Simulation summary

Task: estimate the DFT (PBEsol) result for Bi substituting for Te (Bi(Te)) (site 4 of 6) in CdHgTe2 (space group P3m1) (sublattice concentration 1/24) (remark: doubtful: the moment doesn't fit the electron count, so bands are partly filled on this k-mesh).
Answer: net spin moment of the cell 0.584 μB and largest spin moment on one atom 0.101 μB

Q: What does r2SCAN+D3(BJ) give for N substituting for S (N(S)) (site 3 of 4) in Ca2GeS4 (space group P21) (sublattice concentration 1/16)?
A: The net spin moment of the cell is 1 μB and the largest spin moment on one atom is 0.625 μB.

Q: What does HSE06+D3(BJ) give for a neutral vacant Sb site (Va(Sb)) (3-fold site) in InSb2Se3 (space group P-3m1) (cell size N_atoms = 48) (remark: doubtful)?
A: The net spin moment of the cell is 0.500 μB and the largest spin moment on one atom is 0.072 μB.

Q: What does rVV10 give for N substituting for O (N(O)) in MoOCl4 (molybdenum oxide tetrachloride) (space group I4) (sublattice concentration 1/4)?
A: The net spin moment of the cell is 1 μB and the largest spin moment on one atom is 0.160 μB.

Task: estimate the DFT (PBEsol) result for In substituting for Sr (In(Sr)) (12-fold site) in n = 2 Ruddlesden–Popper Sr3Ti2O7 (sublattice concentration 1/6) (remark: doubtful).
Answer: net spin moment of the cell 0.375 μB and largest spin moment on one atom 0.157 μB

Task: estimate the r2SCAN+D3(BJ)-ATM result for Cd substituting for Ga (Cd(Ga)) in GaS2 (space group P-1) (sublattice concentration 1/12).
Answer: net spin moment of the cell 1 μB and largest spin moment on one atom 0.206 μB

Q: What does HLE17 give for S substituting for F (S(F)) in Rb2ZrF6 (rubidium hexafluorozirconate) (space group P-3m1) (sublattice concentration 1/18)?
A: The net spin moment of the cell is 0.997 μB and the largest spin moment on one atom is 0.582 μB.

Task: estimate the PBEsol+U result for Fe substituting for Al (Fe(Al)) in alpha-aluminum(III) oxide (sublattice concentration 1/16).
Answer: net spin moment of the cell 5 μB and largest spin moment on one atom 3.846 μB